Simulation summary

- first intermediate in the aqueous cleavage of the Ta-O bond of TaO(OH)2-OTaO(OH)2 (a cluster model of Ta2O5) by HF with H3O⁺, 3 further explicit waters, etchant at 1 mol/L, its parts already together, a path on which the metal first binds the new group; at this point: with the bond whole and a new group other than water on the metal: ωB97M-V/SMD//B3LYP-D4 Wiberg index of the scissile Ta–O bond to the leaving group 0.81, charge of the central Ta in Knizia's intrinsic atomic orbital scheme 2.04 e, IAO charge q(O) of the leaving atom -0.79 e, Ta–F Wiberg index for the newly created bond 0.65
- first transition state in the aqueous cleavage of the Ta-O bond of TaO(OH)2-OTaO(OH)2 (a cluster model of Ta2O5) by NH2OH (by its O), 3 further explicit waters, etchant at 1 mol/L, a path on which the metal first binds the new group; at this point: Ta-O forms and H transfer: ωB97M-V/SMD//B3LYP-D4 Wiberg index of the scissile Ta–O bond to the leaving group 0.91, charge of the central Ta in Knizia's intrinsic atomic orbital scheme 2.00 e, IAO charge q(O) of the leaving atom -0.83 e, Ta-O Wiberg bond order (forming bond) 0.08